DFT results

PET-OMAD-S (machine-learned potential) gives HfCuGaAl (space group No. 47) (remark: without LO-TO splitting) a highest-frequency Γ mode without LO–TO splitting of 307 cm^-1.

r2SCAN gives KYS₂ (space group No. 194) (remark: without LO-TO splitting) a highest-frequency Γ mode without LO–TO splitting of 317 cm^-1.